DFT results

At the PBEsol on HSE06 geometries level, a pair made of an Al-for-Ga substitution and a Li-for-Ga substitution in beta-gallium sesquioxide (C2/m) (charge -1, spin 1/2, on the Ga site with 4 O at a mean 1.84 Å and the Ga site with 6 O at a mean 2.00 Å, about C1 symmetry, nucleus: Ga with 4 O at 1.83 to 1.86 Å, 4.27 Å from the atom with the most spin) (remark: the isotropic part lacks core polarization) shows an isotropic ⁶⁹Ga hyperfine coupling a of -5.20 MHz and an axial ⁶⁹Ga hyperfine coupling b (A∥ = a + 2b) of 0.21 MHz.

According to rev-vdW-DF2//r²SCAN+rVV10, 0.8 O per nm² adsorbed on fully H-capped Ge(111) (one H on every topmost Ge) (lateral cell area of 1.25 nm²) (remark: r2SCAN+rVV10 missed its lab check on level shifts) has a shift of the vacuum level from the unmodified surface (against the potential deep in the slab) of 0.06 eV.

According to ωB97X-D3(BJ), gaseous TaH3CpI has a dipole moment of 3.82 D.

At the PBEsol on HSE06 geometries level, an Os-for-In substitution in bixbyite diindium trioxide (Ia-3) (charge +3, spin 1, on the In site with 6 O at a mean 2.19 Å, about C2 symmetry, nucleus: O with 1 Os at 1.85 Å and 3 In at 2.38 to 2.44 Å, 1.85 Å from the atom with the most spin, mean of 2 alike) shows an isotropic ¹⁷O hyperfine coupling a of -2.54 MHz, an axial ¹⁷O hyperfine coupling b (A∥ = a + 2b) of -8.43 MHz, a quadrupole coupling eQVzz/h of ¹⁷O of -5.08 MHz and a net spin on the atom (in its Voronoi cell) of 0.133 electrons.

According to DFT-r2SCAN, Ar bound to the O vacancy in iridium(IV) oxide (P42/mnm) (argon with 3 Ir and 6 O in its coordination shell) has a Bader charge of Ar of 0.08 e and a Bader volume of Ar of 13.8 Å³.

According to r²SCAN+rVV10 with HSE06 band edges + a hydrogenic model with r²SCAN's band mass, an interstitial Au atom in zinc-blende cadmium(II) telluride (remark: a lower state may be missing; spin-orbit coupling matters here, and is left out; less sure for a partly filled d or f shell) has a transition level above valence band (+1/0) of 1.56 eV and a transition level below conduction band (+1/0) of 0.01 eV.

According to DFT-PBEsol, the band of the O-H stretch of OH bonded to two Hf (one mode per cell) at the reacting site after the step O-H* + MoO2Cl2 → O-MoO2Cl* + HCl on amorphous HfO2 slab bearing 6.7 OH per square nanometer of surface (lateral cell size 1.2 nm²) (remark: one small patch, and a learned potential made the glass; the product may have lower forms) has a mean length of the stretching bonds of 0.972 Å.

At the r²SCAN+rVV10 level, initially bare rutile SnO2(110), after adsorbing 2.3 HF per nm² (1.29 nm² cell) (remark: from a provisional projection; sensitive to the slab's thickness) shows a mean H-O ICOHP (added H bonded to 1 O) of -9.19 eV and a mean H-O bond order ICOBI (added H bonded to 1 O) of 0.75.

At the LAK with a full core hole on r²SCAN geometries level, an O atom (neighbours Ga at 1.83 Å (which has 4 O), Ga at 1.95 Å (5 O), In at 2.07 Å (4 O); 2.74 Å from the defect) at an O vacancy (charge +2; the missing O was bonded to 1 In and 2 Ga; nearest metals Ga at 2.2 Å, Ga at 2.4 Å, Ga at 2.8 Å, Ga at 2.8 Å and In at 2.9 Å) in In-Ga-O in the amorphous phase (In:Ga at. ratio 1:5) (remark: such values missed their lab check; a learned potential made the glass) shows a shift of the onset of the O K-edge absorption (relative to the same atom without the defect) of 0.07 eV and a shift of the centroid of the O K-edge absorption (relative to the same atom without the defect) of 0.02 eV.

At the r²SCAN ΔSCF on r²SCAN+rVV10 geometries level, a C atom (bonded to 3 H and C; C-C 1.51 Å; one of 6 alike) of intact adsorbed Ti(OiPr)4 on bare (111)-oriented copper surface (0.67 nm⁻² coverage) (remark: not checked against measurements) shows an initial-state part of the C 1s shift (relative to C bonded to 3 H and C in gaseous Ti(OiPr)4, after adding the adsorbate-free surface's work function) of 1.54 eV.

According to PBEsol ΔSCF on r²SCAN geometries, a pair made of a Li-for-Mg substitution and a Ti-for-Mg substitution in magnesium monoxide (Fm-3m) (charge +1, atom: O with 1 Ti at 1.93 Å, 4 Mg at 2.10 to 2.26 Å and 1 Li at 2.25 Å, 1.9 Å from the defect) (remark: such values missed their lab check) has a core-level O 1s binding-energy shift (relative to the perfect crystal) of 0.78 eV.

At the r²SCAN+rVV10//rev-vdW-DF2 level, AlH(CH3)2 adsorbed on the mixed aluminum/cobalt-terminated (110) face of CoAl already covered with 3.3 CH2CHCH2 species per square nanometer (simulation cell of 0.91 nm² in the surface plane) (remark: the same calculation in rev-vdW-DF2 missed its lab check on clean surfaces; an adsorbed state may be short-lived; it may split as it lands; the slab's lower magnetic state isn't used) shows a change in adsorption energy from the clean surface (positive if weaker) of 0.03 eV.

According to DFT-HSE06, a Pd-for-Ca substitution in fluorite calcium difluoride (remark: this charge state isn't settled) has a distance from the Pd atom to its nearest neighbour, F (charge +2) of 1.91 Å, a displacement of the Pd atom from the lattice site (charge +2) of 0.00 Å, a distance from the Pd atom to its nearest neighbour, F (charge +1) of 1.98 Å, a displacement of the Pd atom from the lattice site (charge +1) of 0.01 Å, a distance from the Pd atom to its nearest neighbour, F (charge 0) of 1.96 Å and a displacement of the Pd atom from the lattice site (charge 0) of 1.13 Å.

At the DD-PBE0 on r²SCAN geometries level, an extra Ir atom in amorphous SiOₓ with x = 1.75 (mean over cells' lowest sites) (remark: not checked against measurements; the glass is a bond-switching model; a charge between them is left out, as it didn't stay on the guest) shows a transition level above valence band (+3/+1) of 1.62 eV.

According to DFT-r2SCAN, a Si•(Si₂O) dangling bond near the SiO2/Si0.75Ge0.25(001) interface with the Si0.75Ge0.25 held to the Si in-plane lattice (0.7 Å into the Si0.75Ge0.25 from interface 2, total charge +1, reaction: Si-H → bare Si + H on a nearby anion) (remark: one path at one site in one model; the end is hardly a minimum; only H's modes are counted, with one too many at the saddle; the same calculation in HSE06 missed its lab check) has a zero-point correction to the forward barrier (with hydrogen) of -0.069 eV, a zero-point correction to the forward barrier (with deuterium) of -0.049 eV, a zero-point correction to the reverse barrier (with hydrogen) of -0.049 eV, a zero-point correction to the reverse barrier (with deuterium) of -0.035 eV, a zero-point correction to the reaction energy (with hydrogen) of -0.020 eV and a zero-point correction to the reaction energy (with deuterium) of -0.014 eV.

At the PBEsol on HSE06 geometries level, La on Hf's site next to Sc on Hf's site in HfZrO4 (Pc) (polar orthorhombic phase, Hf and Zr in alternate (001) planes, charge -1, spin 1/2, about C1 symmetry, nucleus: Zr with 7 O at 2.03 to 2.30 Å, 3.96 Å from the atom with the most spin) (remark: this charge is never the stable one) shows a quadrupole coupling eQVzz/h of ⁹¹Zr of 23.6 MHz and a net spin on the atom (in its Voronoi cell) of 0.011 electrons.

At the ωB97M-V/SMD//B3LYP-D4 level, the reaction of HF with TaO(OH)2–OTaO(OH)2 (model compound for Ta2O5) that cleaves the Ta–O linkage in aqueous solution (6 added explicit waters, c(etchant) = 1 mol/L, via initial addition of the new group to the metal) (remark: this method missed its lab check; the metal has fewer neighbors than in many solids, so may react far more easily than its film; the metal may hold too few waters; ωB97M-V's barriers on metals are below measured ones; forms with a further bridge, which can be much lower, were left out) shows a gas-phase electronic part of the Gibbs energy barrier at 25 °C of 124.6 kJ/mol, a continuum solvation part of the Gibbs energy barrier at 25 °C of -58.1 kJ/mol, a zero-point part of the Gibbs energy barrier at 25 °C of -0.5 kJ/mol, a thermal enthalpy part of the Gibbs energy barrier at 25 °C of -0.3 kJ/mol and an entropic (-TΔS) part of the Gibbs energy barrier at 25 °C of -3.1 kJ/mol.

At the rev-vdW-DF2 level, the reaction Cu(CH3CH(CH3)NC(CH3)NC(CH3)CH3)* → Cu* + CH3CH(CH3)NC(CH3)NC(CH3)CH3* on Al/Cu-terminated θ-CuAl2(101) shows a Cu-N distance in the transition state (breaking bond) of 2.61 Å, a magnitude of the transition state's imaginary frequency (rigid slab) of 27 cm-1, a net Bader charge on the adsorbate in the transition state of -2.17 e and a zero-point correction to the forward barrier of -0.02 eV.

At the DFT-HSE06 level, the Cl-for-O substitution in amorphous In-Zn oxide with 1 In to every 1 Zn (O site, originally CN = 3 with r(O–In) = 2.08, 2.12, 2.15 Å, E_C − E_F = 0, w.r.t. ½Cl2 and ½O2) (remark: a learned potential made the glass; not checked against measurements; one site in one model; may include the glass's own relaxation; includes a lasting rearrangement of the glass) shows a formation energy (charge +1) of 1.01 eV.

According to RPBE on rescaled r²SCAN geometries, Cl bound to the Mo vacancy in moly disilicide (I4/mmm) (Cl neighboring 5 Si, incl. Mo vacancy formation, μ_Cl from HCl with H2 as product, μ_Mo from pure Mo) (remark: not checked against measurements; vacancy energies converge slowly with the cell's size in this crystal) has a solution energy (without zero-point energy) of 7.21 eV and a solution energy (with zero-point energy from r2SCAN) of 7.22 eV.

At the optB88-vdW//rev-vdW-DF2 level, the decomposition of surface-bound CH3CH2I to surface-bound CH2CH2I and H on Mo(110) with 1.8 coadsorbed CH2CHCHCH2 per nm² (simulation cell of 1.12 nm² in the surface plane) (remark: the same calculation in rev-vdW-DF2 missed its lab check on clean surfaces' barriers; an adsorbed state may be short-lived; the layer has a lower arrangement that the search missed; the saddle is mainly another motion than the bond's breaking; further bonds break past the saddle) shows a reverse activation barrier from the separately adsorbed products of 0.52 eV.

According to PBEsol + non-self-consistent spin-orbit coupling on rescaled r²SCAN geometries, a freestanding 1.11 nm (110) film of tantalum(IV) carbide (Fm-3m) (7-atomic-layer film with current flowing along [1-10] at 300 K) (remark: not checked against measurements) has a ballistic conductance per width of 7.82 G₀/nm, a ballistic conductance per cross-sectional area of 0.551 ×10¹⁵ S/m², a ratio to the bulk's ballistic conductance per area of 0.510 and a ratio to the bulk's conductivity (at the same constant relaxation time) of 0.238.

According to PBEsol on HSE06 geometries, an In-on-P antisite in zinc-blende indium monophosphide (charge +1, spin 3/2, about Td symmetry, nucleus: In with 4 In at 2.84 to 2.85 Å, part of the defect and with the most spin) (remark: the isotropic part lacks core polarization) has an isotropic ¹¹⁵In hyperfine coupling a of -93.5 MHz and an axial ¹¹⁵In hyperfine coupling b (A∥ = a + 2b) of 0.00 MHz.

At the rev-vdW-DF2//r²SCAN+rVV10 level, the etch step *La + *OH + HF(g) → *La-F + H2O(g) (HF turning OH into H2O) on hydroxylated hexagonal La2O3(0001), with 10.0 OH per nm² (periodic slab with a lateral area of 1.20 nm²) (remark: not checked against measurements; the surface has many forms, and lower ones may exist; the surface is metastable, as it has a lower form) shows an adsorption energy before reaction (negative if bound) of -1.03 eV, a reaction energy (from the separated reactants to the separated products) of -0.70 eV, a reaction energy (from the separated reactants to the separated products, at the best site found) of -0.87 eV and a reaction energy (from the separated reactants to the adsorbed products, before desorption) of -1.27 eV.

According to PBEsol on rescaled r²SCAN geometries, He bound to the Al vacancy in Mo3Al (Pm-3n) (He coordinated by 12 Mo) (remark: not checked against measurements) has a binding energy of interstitial He to the vacancy (positive if they attract, without zero-point energy) of 2.56 eV and a binding energy of interstitial He to the vacancy (positive if they attract, with zero-point energy from r2SCAN) of 2.59 eV.

At the DFT-r2SCAN level, Cu substituting for Sc at the coincidence interface of Al3Sc(111) with Ru(0001) (one solute atom per 0.87 nm², matched at 3:13 surface cells, rotated by 16.1°, Ru strained by 2.7% and 2.7%) (remark: this method missed its lab check; an idealized interface, with no sites tried inside the Ru; the conductor would break within itself first) shows a Rice-Wang change in the work of separation per solute atom (negative if embrittling) (solute on the Al3Sc fracture surface) of 0.93 eV and a change in the work of separation per area (solute on the Al3Sc fracture surface) of 0.17 J/m².

According to rev-vdW-DF2 on r²SCAN+rVV10 geometries, one H2O molecule in BSG (Si30B8O72, B:Si = 4:15) (at one cell's bottleneck, in a ring of 6 Si, 4 B and 10 O atoms, centred 1.55 Å from the nearest atom of the undisturbed glass, closest contact H to O 1.86 Å) (remark: not checked against measurements; the glass is a bond-switching model; a lower path may be missing) has a barrier to permeation (highest point of the easiest path through the glass, relative to the free gas) of 0.29 eV and a barrier to diffusion (highest point of the easiest path through the glass, relative to the lowest site) of 1.08 eV.

At the DFT-r2SCAN level, Si diffusion along the Σ11 (332)[1-10] symmetric tilt grain boundary in bcc W (remark: this method missed its lab check) shows an activation energy including any defect formation (along [1-10]) of 3.85 eV, an activation energy including any defect formation (along [11-3]) of 2.87 eV, an activation energy in the easiest direction minus the bulk's of -2.38 eV and an activation energy in the easiest direction minus the bulk's, plus the segregation energy of -3.73 eV.

According to DFT-HSE06, a Hg-for-Si substitution in beta-trisilicon tetranitride (P63/m) (charge -1, spin 1/2, about Cs symmetry, nucleus: N with 2 Si at 1.65 to 1.66 Å and 1 Hg at 2.07 Å, 3.39 Å from the atom with the most spin, mean of 2 alike) has an isotropic ¹⁴N hyperfine coupling a of 2.55 MHz, an axial ¹⁴N hyperfine coupling b (A∥ = a + 2b) of 3.21 MHz, a quadrupole coupling eQVzz/h of ¹⁴N of -1.74 MHz, a field-gradient asymmetry η of 0.48, a net spin on the atom (in its Voronoi cell) of 0.054 electrons and a net s spin on the atom (in its PAW sphere) of 0.002 electrons.

At the RPBE level, Ag at the Rh(111)/TiN(111) coincidence interface with Ti-terminated TiN (1 solute per 1.00 nm², 16:13 surface unit cell match, twist angle 13.9°, TiN strain -0.4% and -0.4%) (remark: the same calculation in r2SCAN missed its lab check; an idealized interface, with no sites tried inside the TiN; the conductor would break within itself first) shows a Rice-Wang change in the work of separation per solute atom (negative if embrittling) (solute on the Rh fracture surface) of -0.79 eV.

At the DFT-HSE06 level, an interstitial Pt atom in tetragonal germanium(IV) oxide shows a distance from the Pt atom to its nearest neighbour, O (charge +4) of 1.91 Å, a distance from the Pt atom to its nearest neighbour, O (charge +2) of 1.90 Å, a distance from the Pt atom to its nearest neighbour, O (charge +1) of 1.94 Å and a distance from the Pt atom to its nearest neighbour, O (charge 0) of 1.90 Å.

At the ωB97M-V//ωB97X-D3(BJ) level, the gas-phase abstraction by CH3 from Zr(N(CH3)2)4, giving Zr(CH3NCH2)(N(CH3)2)3 + CH4 shows a Eckart tunneling factor at the highest transition state (100 °C) of 4.5, a Eckart tunneling factor at the highest transition state (200 °C) of 2.4, a Eckart tunneling factor at the highest transition state (300 °C) of 1.8 and a Eckart tunneling factor at the highest transition state (400 °C) of 1.5.